When an F atom (bonded to Mo; F-Mo 1.84 Å; one of 2 alike) of intact adsorbed MoF6 on bare (101) surface of anatase TiO2 (coverage 0.86 × 10¹⁴ cm⁻²) is calculated with r2SCAN ΔSCF on r2SCAN+rVV10 geometries (remark: not checked against measurements; at best metastable, as a reacted form is lower), the core-level F 1s binding-energy shift (relative to F bonded to Mo in gaseous MoF6) is -2.83 eV, the initial-state part of the F 1s shift (relative to F bonded to Mo in gaseous MoF6) is -1.24 eV and the final-state (screening) part of the F 1s shift (relative to F bonded to Mo in gaseous MoF6) is -1.59 eV.

We ran RPA@PBEsol//r2SCAN+rVV10 on the reaction HF(g) → HF(surface, split or whole) on diamond(111), with one H on each top C atom, after adsorbing 1.1 HF per nm² (0.88 nm² surface cell) (remark: r2SCAN+rVV10 missed its lab check on metals; a rebuilt layer, which a real surface needn't reach; this coverage is unstable against its neighbours, or a lower structure was missed) and found that its mean reaction energy (from zero up to this coverage) is 2.84 eV.

When a near-interfacial V_Ge center in a SiO2-on-Ge(001) stack (7.7 Å into the Ge from interface 1, at a site bonded to 4 Ge) is calculated with HSE06 (remark: one site in one model; one charge is only metastable; not converged with the cell's size; this method missed its lab check), the vertical level above valence band of Ge (charge 0 to -1) is 0.06 eV, the relaxation energy after the vertical transition (charge 0 to -1) is 0.09 eV, the vertical level above valence band of Ge (charge -1 to 0) is -0.11 eV, the relaxation energy after the vertical transition (charge -1 to 0) is 0.08 eV and the mass-weighted displacement ΔQ between the charge states (0/-1) is 2.3 amu^½ Å.

We ran DD-PBE0 on substitutional F on the O site in amorphous In-Zn-O (In:Zn = 2:1) (EF = EC, with ½F2 and ½O2 as reference states) (remark: a learned potential made the glass; not checked against measurements; some sites trap no further electrons) and found that its standard deviation over sites of the formation energy (charge +1) is 0.26 eV.

When the recoil ejection of F from the surface of initially clean m-HfO2(-111) carrying 1.5 added HF per nm² (F atom 0.07 Å below the topmost atom, with 1 F-Hf bond to the surface, recoil along the outward surface normal, 1.31 nm² cell, 0 K) is calculated with HSE06 on r2SCAN geometries (remark: not checked against measurements), the frozen-atom removal energy (to take neutral F far away with every atom frozen) is 7.07 eV.

We ran transition-state theory on RPBE//r2SCAN+rVV10 on the reaction N-SiH2(NHtBu)* + NH2 → N-SiH(NHtBu)* + NH3 (hydrogen abstraction by a radical; following N-H* + SiH2(NHtBu)2 → N-SiH2(NHtBu)* + tBuNH2; the grafted Si is bonded to one NH of the surface) on β-phase Si3N4(0001) at coverages of 6.0 NH2 nm⁻² and 6.0 NH nm⁻² (1.50 nm² supercell) (remark: not checked against measurements) and found that its log10 of the rate of crossing the barrier in s⁻¹ (from the gas at 1 Torr, per free site, 100 °C) is 3.1, its log10 of the rate of crossing the barrier in s⁻¹ (from the gas at 1 Torr, per free site, 200 °C) is 3.1, its log10 of the rate of crossing the barrier in s⁻¹ (from the gas at 1 Torr, per free site, 300 °C) is 3.2 and its log10 of the rate of crossing the barrier in s⁻¹ (from the gas at 1 Torr, per free site, 400 °C) is 3.2.

We ran r2SCAN+rVV10 on the band of the antisymmetric C-H stretch of CH3 bonded to Mo and Si (2 modes per cell) at the reacting site before the step Cl* + SiMe3* → SiMe3Cl (earlier: SiMe3Cl dissociates at its bond to Cl) on bare Mo(110) (1.1 nm² cell) and found that its mean length of the stretching bonds is 1.094 Å and its Cartesian force constant between the bond's two atoms (along the bond) is 30.3 eV/Å².

When an O atom (bonded to 3 In; 3.99 Å from the defect) at interstitial H (charge -1; as a hydroxyl; nearest metals Zn at 2.2 Å, Zn at 2.4 Å, In at 2.5 Å, Zn at 2.7 Å and In at 2.7 Å) in amorphous indium gallium zinc oxide with an atomic ratio of In:Ga:Zn = 5:1:6 is calculated with r2SCAN (remark: such values missed their lab check; a learned potential made the glass; it may ionize in a larger cell; metals trap two of the electrons, and in HSE06 such forms are almost never as stable as charge +1), the quadrupole coupling C_Q of ¹⁷O is 5.38 MHz and the field-gradient asymmetry η is 0.30.

We ran r2SCAN on an O atom (bonded to 1 In, 2 Ga and 1 Zn; 3.03 Å from the defect) at interstitial H (charge -1; as a hydroxyl; nearest metals Ga at 2.4 Å, Ga at 2.5 Å, Zn at 2.5 Å, In at 2.7 Å and In at 2.7 Å) in amorphous indium gallium zinc oxide with an atomic ratio of In:Ga:Zn = 3:2:1 (remark: not checked against measurements; a learned potential made the glass; it may ionize in a larger cell; metals trap two of the electrons, and in HSE06 such forms are almost never as stable as charge +1; without the cell's charged background, about 0.2 eV higher per unit of positive charge; with the core hole its sign may differ) and found that its initial-state O 1s binding-energy shift (relative to its element's mean in the defect-free film) is 0.69 eV and its initial-state O 1s binding-energy shift (relative to the same atom without the defect) is 0.06 eV.

We ran rev-vdW-DF2 on CHC(ads) on Ir(100) (surface cell area 1.19 nm²) and found that its mean formation energy per adsorbate (0.8 per nm², against CH4(g) and H2(g)) is 1.64 eV, its mean formation energy per adsorbate (3.4 per nm², against CH4(g) and H2(g)) is 1.66 eV, its mean formation energy per adsorbate (5.0 per nm², against CH4(g) and H2(g)) is 1.78 eV, its mean formation energy per adsorbate (6.7 per nm², against CH4(g) and H2(g)) is 1.96 eV, its mean formation energy per adsorbate (7.6 per nm², against CH4(g) and H2(g)) is 2.23 eV and its mean formation energy per adsorbate (8.4 per nm², against CH4(g) and H2(g)) is 2.52 eV.

We ran r2SCAN ΔSCF on an O atom (neighbours Ga at 1.87 Å (which has 4 O), Zn at 1.97 Å (4 O), Zn at 2.03 Å (4 O), Zn at 2.43 Å (5 O); 2.29 Å from the defect) at an O vacancy (charge +2; the missing O was bonded to 1 Ga and 2 Zn; nearest metals Zn at 2.0 Å, Ga at 2.0 Å, Zn at 2.2 Å, Ga at 3.2 Å and Zn at 3.2 Å) in amorphous Ga-Zn-O with Ga:Zn = 1:2 (remark: not checked against measurements; a learned potential made the glass; includes a lasting rearrangement of the glass; without the cell's charged background, about 0.2 eV higher per unit of positive charge) and found that its core-level O 1s binding-energy shift (relative to its element's mean in the defect-free film) is 0.13 eV.

When the aqueous cleavage of the Ge-O bond of Ge(OH)3-OGe(OH)3 (a cluster model of GeO2) by OH⁻ (6 further explicit waters, etchant at 1 mol/L, associative path) is calculated with ωB97M-V/C-PCM//B3LYP-D4 (remark: this method missed its lab check; the change with temperature is unreliable), the log10 of the Eyring rate per bond in s⁻¹ (80 °C, 1 mol/L of etchant) is 9.8.

When an excess carbon atom in a-TiN (one model cell, minimum-energy site, neighbouring Ti atoms at 2.00, 2.11, 2.12, 2.16 and 2.51 Å, no ZPE) is calculated with RPBE on rescaled r2SCAN geometries (remark: not checked against measurements; a site's energy may be too low, if the glass itself settled; a most stable site has a host atom moved to another place, and a lower one may have been missed; a learned potential made the glass), the solution energy at the most stable site (per atom, from diamond) is -0.27 eV.

When gaseous InBr3(NHMe2) (name: tribromo(dimethylamine)indium) is calculated with binary-encounter-Bethe (BEB) theory on Hartree-Fock orbitals with an ωB97M-V threshold (remark: this method missed its lab check), the peak total electron-impact ionization cross section is 23.0 Å².

We ran harmonic transition-state theory on RPBE//rev-vdW-DF2 on the reaction Ru(acac)2(CO)2* → Ru(CH3C(O)CHC(CH2)O)(acac)(CO)2* + H* on Ru(10-15) precovered with 1.2 acac per nm² (1.69 nm² cell, acac: acetylacetonate) (remark: may be too fast, as any rise to the separated fragments isn't counted; the reactant is unbound in this method, so this means little) and found that its log10 of the forward rate constant in s⁻¹ (200 °C) is 10.2, its log10 of the forward rate constant in s⁻¹ (300 °C) is 10.6 and its log10 of the forward rate constant in s⁻¹ (400 °C) is 10.8.

We ran HISS on a missing oxygen atom with 2 added fluorine atoms near the interface of o-Hf0.5Zr0.5O2(100) on a-SiO2 (1.9 Å into the a-SiO2 from interface 1) (remark: one site in one model; not checked against measurements) and found that its passivation reaction energy (negative if exothermic) exchanging atoms with F2 molecules (Fermi level at mid-gap of orthorhombic Hf0.5Zr0.5O2) is -8.00 eV and its passivation reaction energy (negative if exothermic) from 2 HF, releasing H2 (Fermi level at mid-gap of orthorhombic Hf0.5Zr0.5O2) is -1.92 eV.

We ran r2SCAN on an O atom (bonded to 1 In and 3 Zn; 2.75 Å from the defect) at an O vacancy holding two H (charge +2; as one H on metal and a hydroxyl; the missing O was bonded to 3 In and 1 Zn; nearest metals Zn at 1.7 Å, In at 2.0 Å, In at 2.6 Å, In at 3.0 Å and In at 3.6 Å) in amorphous In-Zn-O with In:Zn = 1:3 (remark: not checked against measurements; a learned potential made the glass; without the cell's charged background, about 0.2 eV higher per unit of positive charge; with the core hole its sign may differ) and found that its initial-state O 1s binding-energy shift (relative to its element's mean in the defect-free film) is -0.36 eV and its initial-state O 1s binding-energy shift (relative to the same atom without the defect) is -0.16 eV.

When the reaction Si-Si + HBr → Si-Br + H-Si of one molecule with one Si-Si bond in a-SiC:H with 42 at.% H (modeled as Si40C44H60) (at one 2.39 Å bond picked for a low transition state, for a low product and as typical, with the attacked Si bonded to 2 C and 2 Si, and the leaving Si to 1 H, 2 C and 1 Si at angles of 98°, 116° and 116° to the bond, before the molecule comes) is calculated with r2SCAN+rVV10 (remark: the glass is a bond-switching model), the Bader charge of the attacked Si is 1.65 e and the Bader charge of the leaving Si is 2.00 e.

When an O atom (bonded to 1 In and 3 Zn; 3.58 Å from the defect) at two interstitial H from a split H2 (charge 0; as one H on metal and a hydroxyl; the metals nearest to either H are Zn at 1.7 Å, Zn at 1.7 Å, Zn at 2.3 Å, Zn at 2.4 Å and Zn at 2.6 Å) in amorphous In-Zn-O with In:Zn = 1:5 is calculated with LAK on r2SCAN geometries (remark: such values missed their lab check; a learned potential made the glass), the quadrupole coupling C_Q of ¹⁷O is -2.34 MHz.

When a surface Zr atom (bonded to 6 O, and to O of the adsorbate; 1.3 Å below the adsorbate-free surface's top heavy atom) beside intact adsorbed CO2 on bare monoclinic ZrO2(-111) (coverage 0.75 per nm²) is calculated with PBEsol ΔSCF on r2SCAN+rVV10 geometries (remark: its lab check passed, but had no case like this; less sure for a transition metal in a compound), the core-level Zr 3d5/2 binding-energy shift (relative to the substrate's own line) is 0.07 eV.

We ran rev-vdW-DF2 on the reaction CH2CH(CH2)NC(CH3)NC(CH2)CH2* → CH3CNCH(CH2)CH2* + CH2C(CH2)N* on Al-terminated NiAl(100) and found that its N-C distance in the transition state (breaking bond) is 1.81 Å, its magnitude of the transition state's imaginary frequency (rigid slab) is 307 cm-1, its net Bader charge on the adsorbate in the transition state is -4.56 e and its zero-point correction to the forward barrier is -0.09 eV.

We ran HSE06 on interstitial In near the interface of amorphous HfO2 on amorphous InGaZn4O7 (1.6 Å into the amorphous InGaZn4O7 from interface 1, bonded to 5 O at charge +3) (remark: one site in one model; shallow levels aren't counted; includes a wider rearrangement of the stack) and found that its stable charge across the gap of amorphous InGaZn4O7 is 3 e.

When an O atom (bonded to 1 In and 3 Zn; 3.42 Å from the defect) at interstitial H (charge -1; as a hydroxyl; nearest metals In at 2.3 Å, Zn at 2.4 Å, In at 2.5 Å, In at 2.7 Å and In at 2.9 Å) in amorphous indium gallium zinc oxide with an atomic ratio of In:Ga:Zn = 10:1:1 is calculated with r2SCAN (remark: not checked against measurements; a learned potential made the glass; it may ionize in a larger cell; metals trap two of the electrons, and in HSE06 such forms are almost never as stable as charge +1; includes a lasting rearrangement of the glass; without the cell's charged background, about 0.2 eV higher per unit of positive charge; with the core hole its sign may differ), the initial-state O 1s binding-energy shift (relative to its element's mean in the defect-free film) is -0.05 eV and the initial-state O 1s binding-energy shift (relative to the same atom without the defect) is 0.06 eV.

We ran r2SCAN on an O atom (bonded to 3 In; to 3 In and 1 Ga without the defect; 3.36 Å from the defect) at an O vacancy (charge 0; the missing O was bonded to 4 In; nearest metals In at 1.8 Å, In at 2.1 Å, In at 2.4 Å, In at 2.6 Å and In at 3.8 Å) in amorphous indium gallium zinc oxide with an atomic ratio of In:Ga:Zn = 3:1:1 (remark: such values missed their lab check; a learned potential made the glass) and found that its quadrupole coupling C_Q of ¹⁷O is 3.27 MHz and its field-gradient asymmetry η is 0.89.

We ran HSE06 on r2SCAN geometries on a Ga atom (bonded to 4 O; to 5 O without the defect; 2.42 Å from the defect) at interstitial H (charge -1; as a hydroxyl; nearest metals Ga at 2.4 Å, In at 2.5 Å, In at 2.7 Å, In at 2.7 Å and In at 2.8 Å) in amorphous In-Ga-O with In:Ga = 2:1 (remark: such values missed their lab check; a learned potential made the glass; metals trap two of the electrons, and in HSE06 such forms are almost never as stable as charge +1) and found that its quadrupole coupling C_Q of ⁷¹Ga is 21.8 MHz.

When Sc impurity in zirconium(III) nitride in Fm-3m (rich limits from the elemental reference phases or the onset of spontaneous vacancy formation, neglecting secondary compound phases) is calculated with optB86b-vdW on r2SCAN geometries (remark: the same calculation in r2SCAN missed its lab check), the equilibrium activation energy of diffusion by Zr vacancies, from its most stable site (Zr-rich) is 7.27 eV and the equilibrium activation energy of diffusion by Zr vacancies, from its most stable site (N-rich) is 4.45 eV.

When H transfer from adsorbed N(CH3)2 to the Ni/Si-terminated NiSi(010) surface (unit cell with b < a < c) to give CH3NCH2* and H* is calculated with rev-vdW-DF2 (remark: the barrier may be too low, as DFT didn't follow the whole path), the C-H distance in the transition state (breaking bond) is 1.93 Å, the magnitude of the transition state's imaginary frequency (rigid slab) is 92 cm-1, the net Bader charge on the adsorbate in the transition state is -0.79 e and the zero-point correction to the forward barrier is -0.12 eV.

When a defect pair of substitutional carbon on the aluminum site and substitutional yttrium on the aluminum site in corundum (aluminum(III) oxide) (global-minimum configuration found for each charge state) is calculated with HSE06 (remark: not checked against measurements), the transition level above valence band (+1/0) is 4.68 eV, the pressure coefficient of the transition level's height above the valence band (+1/0) is -11 meV/GPa and the pressure coefficient of the transition level's depth below the conduction band (+1/0) is 62 meV/GPa.

When substitutional gold on the beryllium site in alpha-beryllium monoxide is calculated with DD-RSH-CAM (remark: spin-orbit coupling matters here, and is left out; less sure for a partly filled d or f shell; the carriers may be the host's own; a charge may not be stable; the host's gap may be too wide; this method missed its lab check), the transition level above valence band (+3/+2) is 0.55 eV and the transition level below conduction band (+3/+2) is 11.11 eV.

When a polar Pca2_1 HfO2(111) slab between the (0001) faces of two ruthenium electrodes shorted together (6 cation planes thick, hcp Ru strained to fit the film, abrupt single-domain model, polarization counted from cubic fluorite, with 1/2 O added and 1/2 H added for each outermost cation at its top interface, polarized toward the top interface) is calculated with PBEsol with a finer k-mesh on r2SCAN+rVV10 geometries (remark: not checked against measurements; includes any change in the interface's reconstruction), the energy change from the stoichiometric interface (relative to O2 and H2 at 0 K, uncorrected) is -3.09 eV per OH added.

When the elementary step SiH3Br* → SiH3* + Br* on the Si-terminated ZrSi2(021) surface, axes c < a < b is calculated with harmonic transition-state theory on rev-vdW-DF2 (remark: this method missed its lab check on barriers), the log10 of the forward rate constant in s⁻¹ (200 °C) is 11.0, the log10 of the forward rate constant in s⁻¹ (300 °C) is 11.2, the log10 of the forward rate constant in s⁻¹ (400 °C) is 11.3, the log10 of the backward rate constant in s⁻¹ (300 °C, per site at unit coverages) is -3.0 and the log10 of the reaction probability per collision from the gas (300 °C) is -0.6.

We ran r2SCAN+rVV10 on W(110), with half a layer of O in threefold hollows (2×1), after adsorbing 7.1 Cl per nm² (1.13 nm² cell) (remark: a rebuilt layer, which a real surface needn't reach; this method missed its lab check on level shifts) and found that its work function is 4.82 eV and its change in work function from the unmodified surface is -0.31 eV.